{"compound": "orthorhombic Fe-Ni compound Fe7Ni", "space_group": "Cmmm", "system": "neutral Vac_{Ni}, 32-atom supercell, Ni-rich conditions", "method": "PBEsol", "E_f [eV]": 1.96}
{"compound": "cubic Rb-Au compound RbAu", "space_group": "Pm-3m", "system": "neutral Vac_{Au}, 32-atom supercell, Rb-rich conditions", "method": "PET-MAD-S 1.6+D3(BJ) (machine-learned potential)", "E_f [eV]": -0.34}
{"compound": "Ga6NP2As3", "space_group": "Cm", "system": "neutral P-on-As antisite (site 1 of 3), 36-atom cell, from the pure elements", "method": "r2SCAN+D3(BJ)", "E_f [eV]": -0.25}
{"compound": "orthorhombic Ga3PAsSb", "space_group": "Imm2", "system": "neutral Vac_{Ga} (next to 2 As and 2 P), 30-site supercell, all Δμ = 0 relative to the elemental phases", "method": "PET-OMAD-S (machine-learned potential)", "E_f [eV]": 2.99}
{"compound": "trigonal SiGe", "space_group": "P3m1", "system": "neutral Vac_{Ge} (site 1 of 4), 32-atom supercell, Ge-rich conditions", "method": "MACE-MPA-0 (machine-learned potential)", "E_f [eV]": 2.72}
{"compound": "CdI2-type FeI2", "system": "neutral Vac_{I}, 24-atom supercell, I-rich conditions", "method": "MACE-MPA-0 (machine-learned potential)", "remark": "doubtful: it includes the strain energy of another functional's geometry", "E_f [eV]": 0.43}
{"compound": "orthorhombic Al3PAs2", "space_group": "C222", "system": "neutral Li_{i}, 24-site supercell, all Δμ = 0 relative to the elemental phases", "method": "PBE", "E_f [eV]": 0.45}
{"compound": "AgFeC2O6", "space_group": "R-3", "system": "neutral C vacancy, 30-atom cell, from the pure elements", "method": "PBE", "remark": "not the ground state", "E_f [eV]": 4.81}